Calculations on SrCa5Se6 (space group C2/m) with DFT-PBEsol yield a transverse speed of sound in a polycrystal of 2.875 km/s and an elastic Debye temperature of 320.0 K. With EAM (force field), we obtain for Zr8FeNiCo2 (space group P422) (remark: doubtful: it relaxed to a cell whose proportions differ from the given one's by over 8%) a transverse speed of sound in a polycrystal of 2.255 km/s and an elastic Debye temperature of 288.4 K. With DFT-PBEsol, we obtain for stannite-type Cu2GeMnSe4 a transverse speed of sound in a polycrystal of 2.009 km/s and an elastic Debye temperature of 241.4 K. With PET-OMAD-S+D3(BJ) (machine-learned potential), we obtain for In2P2S2Se5Te (space group P1) a transverse speed of sound in a polycrystal of 1.679 km/s and an elastic Debye temperature of 190.7 K. Calculations on Ag4BaCa3Sn4 (space group C2) with MACE-MPA-0 (machine-learned potential) yield a transverse speed of sound in a polycrystal of 1.875 km/s and an elastic Debye temperature of 207.7 K. Calculations on Al5Co2GaTi4 (space group I4/mmm) with PET-OMat-S (machine-learned potential) yield a transverse speed of sound in a polycrystal of 4.048 km/s and an elastic Debye temperature of 546.6 K. Calculations on Zn3CdO2SeS (space group P1) with SevenNet-0 (machine-learned potential) yield a transverse speed of sound in a polycrystal of 2.135 km/s and an elastic Debye temperature of 273.8 K. Calculations on K3LaY2Te6 (space group C2/m) with PET-OMAD-S (machine-learned potential) yield a transverse speed of sound in a polycrystal of 1.790 km/s and an elastic Debye temperature of 180.6 K. Calculations on Ti2Ir2Rh3Pt (space group Fmmm) with PET-MAD-S 1.6 (machine-learned potential) yield a transverse speed of sound in a polycrystal of 3.186 km/s and an elastic Debye temperature of 434.2 K. With HSEsol, we obtain for Co2MgNb (space group P4/mmm) a transverse speed of sound in a polycrystal of 3.409 km/s and an elastic Debye temperature of 457.6 K. Calculations on CdMgTe5Zn3 (space group Imm2) with DFT-PBEsol yield a transverse speed of sound in a polycrystal of 1.840 km/s and an elastic Debye temperature of 197.1 K. Calculations on MgSiAsP (space group I212121) with DFT-PBEsol yield a transverse speed of sound in a polycrystal of 3.130 km/s and an elastic Debye temperature of 372.4 K. With PET-OMat-S (machine-learned potential), we obtain for AuPtSr8 (space group C2/m) a transverse speed of sound in a polycrystal of 1.376 km/s and an elastic Debye temperature of 126.2 K. Calculations on Cd6S2Se3Te (space group P31m) with PET-MAD-S 1.6 (machine-learned potential) yield a transverse speed of sound in a polycrystal of 1.640 km/s and an elastic Debye temperature of 180.0 K. With DFT-PBEsol, we obtain for GeLi2Se4Th (space group P2/m) a transverse speed of sound in a polycrystal of 2.020 km/s and an elastic Debye temperature of 236.4 K. With SevenNet-0 (machine-learned potential), we obtain for Zr3TiNb2N6 (space group C2/m) a transverse speed of sound in a polycrystal of 3.649 km/s and an elastic Debye temperature of 540.7 K.